When MoNi2P3 (space group #187) is calculated with r2SCAN, the volume is 13 Å³/atom. When CrB-type SiY is calculated with PBEsol, the volume is 21 Å³/atom.